Computed values

[rev-vdW-DF2] α-cristobalite SiO2(101) with 4.9 single silanols per nm², band of the O-H stretch of weakly hydrogen-bonded OH bonded to Si (the higher in wavenumber of 2 such; 2 modes per cell) at the reacting site before the step O-H* + Hf(NEtMe)4 → O-Hf(NEtMe)3* + HNEtMe, 1.6 nm² cell (remark: not checked against measurements): infrared band strength per cell for out-of-plane polarisation = 6.0 km/mol
[HSE06 on r²SCAN+rVV10 geometries] polar orthorhombic (Pca21) HfO2 with Be on 3.12% of the cation sites and compensating vacancies on 1.56% of the O sites, biaxially strained (-2%) (111) film, single Hf31BeO63 SQS, coherent polarization reversal, O-crossing path through Pbcm (cation planes traversed): calculated band-gap energy (at the transition state) = 4.89 eV
[r²SCAN-D4//ωB97X-D3(BJ)] product complex of the gas-phase ligand exchange Ti(CH3)2Cp2 + Zn(C2H5)2 → Ti(C2H5)(CH3)Cp2 + Zn(C2H5)(CH3), calculated as a singlet (remark: not checked against measurements): relative enthalpy ΔH at 298 K (isolated reactants taken as zero) = -30.0 kJ/mol
[PBEsol ΔSCF on r²SCAN+rVV10 geometries] Ru(0001) with 1 ML of H in fcc sites, C atom (in a molecule with no bond to the surface; bonded to H and 2 C; one of 4 alike) of intact adsorbed benzotriazole, at a coverage of 0.99/nm² (remark: not checked against measurements; a charge-transfer final state, so the main line may lie higher): core-level C 1s binding-energy shift (relative to C bonded to H and 2 C in gaseous benzotriazole, a mean over 4 such atoms, after adding the adsorbate-free surface's work function) = -1.43 eV
[DFT-LDA] polar orthorhombic (Pca21) HfO2 with Ca on 6.25% of the cation sites and compensating vacancies on 3.12% of the O sites, (111) film, +2% biaxial strain, Hf30Ca2O62 SQS cell, homogeneous polarization switching with polar and spacer layers interchanged (remark: not checked against measurements): switching barrier Eb = 43.4 meV per formula unit, relative energy of the reversed state (initial state = 0, dopants not redistributed) = 34.0 meV per formula unit, half of the polarisation reversal 2P_s along the c-axis = 40.8 μC/cm2
[RPBE-D3//r²SCAN+rVV10] N2O(ads) on Si0.5Ge0.5(100)-(2×1)-Cl, with two Cl per dimer, one on each atom, coverage 0.82 per nm², reacted: split into N2 (unbound) and O (on Si), 1 N-O bond opened (remark: not checked against measurements; one random arrangement of the alloy; other products may be lower): ΔE_ads, reactive, from the gas phase (exothermic < 0) = -3.65 eV
[PBE0-D3(BJ) on r²SCAN+rVV10 geometries] GeSe (amorphous), one He atom, lowest-energy interstitial site of one cell, centre 3.56 Å from the nearest pristine host atom, shortest contact with the host He···Se 3.56 Å (remark: not checked against measurements; a learned potential made the glass): binding energy of the dissolved species in the host (free gas as zero, negative if bound) = -0.04 eV
[HSE06 on r²SCAN+rVV10 geometries] polar orthorhombic (Pca21) Hf0.5Zr0.5O2 with Ba on 6.25% of the cation sites and compensating vacancies on 3.12% of the O sites, (111)-oriented film at 0% biaxial strain, single Hf15Zr15Ba2O62 special quasirandom structure (remark: not checked against measurements): calculated band-gap energy (counting any defect levels) = 5.32 eV